* CSi₅ [R32]: GFN1-xTB (tight binding) elastic stiffness constant C44 46.14 GPa, Poisson's ratio (Hill) 0.281, empirically estimated Vickers hardness 8.114 GPa, longitudinal wave velocity of the polycrystalline aggregate 8.575 km/s, v_t (polycrystal) 4.729 km/s, θ_D from the mean sound velocity 603.7 K
* Ba2SnGeO6 [P4/mmm]: rigid-ion Morse (force field) elastic stiffness constant C44 121.1 GPa, Poisson's ratio (Hill) 0.258, longitudinal wave velocity of the polycrystalline aggregate 6.431 km/s, v_t (polycrystal) 3.674 km/s, θ_D from the mean sound velocity 516.3 K